DFT results

O vacancy near the interface of HfO2/SiO2 on Si(001) (model 2), a-SiO2, 1.0 Å from interface 3, the 2nd SiO2/HfO2 interface, site with 2 Si neighbours by DFT-r2SCAN (remark: one site in one model; one charge is only metastable; the same calculation in HSE06 missed its lab check) => Fermi energy relative to the Si VBM at which charge states +1 and 0 are equally stable -0.87 eV